Simulation summary

| Crystal | Symmetry | System | Functional | Remark | Principal ¹³C hyperfine coupling constant of smallest magnitude [MHz] | A(¹³C) principal value (second largest in magnitude) [MHz] | Largest-magnitude principal value of the ¹³C hyperfine tensor [MHz] | Core-polarization contribution to the ¹³C isotropic hyperfine coupling constant [MHz] |
|---|---|---|---|---|---|---|---|---|
| 3C-silicon carbide | - | point defect Au_Si, 3C polytype, charge 0, spin 3/2, about Td symmetry, nucleus: C with 3 Si at 1.85 Å and 1 Au at 2.12 Å, 2.12 Å from the atom with the most spin, mean of 4 alike | DFT-HSE06 | - | 1.31 | 1.31 | 33.7 | -14.7 |
| HfZrO4 | Pc | C on O's site next to N on O's site, polar orthorhombic phase, Hf and Zr in alternate (001) planes, charge 0, spin 1/2, on the O site with 2 Hf and 2 Zr at a mean 2.19 Å and the O site with 2 Hf and 2 Zr at a mean 2.19 Å, about C1 symmetry, nucleus: C with 1 N at 1.43 Å, 2 Zr at 2.19 to 2.20 Å and 2 Hf at 2.38 to 2.60 Å, part of the defect and with the most spin | DFT-HSE06 | - | -6.26 | -8.88 | 142 | -57.6 |
| monoclinic hafnium oxide | P2₁/c | (C_O + Ti_Hf) complex, charge -1, spin 1/2, on the O site with 4 Hf at a mean 2.20 Å, about C1 symmetry, nucleus: C with 1 Ti at 1.98 Å and 3 Hf at 2.25 to 2.34 Å, part of the defect and with the most spin | DFT-HSE06 | this charge is never the stable one | -21.8 | -23.2 | 148 | -69.5 |
| C | Fd-3m | Be on C's site next to interstitial C, charge -1, spin 1/2, about C1 symmetry, nucleus: C with 4 C at 1.45 to 1.58 Å, 2.15 Å from the atom with the most spin | DFT-HSE06 | this charge is never the stable one | 69.5 | 70.8 | 86.6 | -3.83 |
| diamond cubic silicon | - | (Bi_Si + C_Si) complex, charge 0, spin 1/2, about C3v symmetry, nucleus: C with 3 Si at 1.93 Å and 1 Bi at 2.60 Å, part of the defect and with the most spin | DFT-HSE06 | - | 94.4 | 94.4 | 177 | -31.7 |